Computed values

* Ba2TaN3 (C2/c): r2SCAN, averaged at 300 K mean hole mass 3.26 mₑ
* Bi2SeCl (R-3m), temperature: 300, doping: 20: scattering in proportion to the density of states in r2SCAN with spin-orbit coupling Seebeck coefficient with 10²⁰ electrons per cm³ at 300 K, with scattering in proportion to the density of states -133 μV/K, Seebeck coefficient with 10²⁰ holes per cm³ at 300 K, with scattering in proportion to the density of states 108 μV/K
* KBeAs (C2/m): the Bethe-Salpeter equation (on r2SCAN's bands) binding energy of the lowest singlet exciton by the Bethe-Salpeter equation 0.183 eV, height of the first bright exciton above the lowest singlet 0.000 meV, separation of the lowest singlet from the first that isn't dark 0.000 meV, height of the lowest singlet exciton above the lowest triplet 7.4 meV
* Ni4Bi13I6 (Immm): r2SCAN+rVV10 net moment 0.00 μB per atom
* Li2HgO2 (I4/mmm): r2SCAN+rVV10 energy of formation -1.39 eV per atom
* Ir3O6(O2) (P2/m): vdW-DF3-opt2 net moment 0.00 μB per atom
* BaZnTiO4 (Cc): r2SCAN volume 16.3 Å³ per atom
* Li2BeSi (R-3m): PBEsol density 1.57 g/cm³, states at Fermi level 0.11 per eV per atom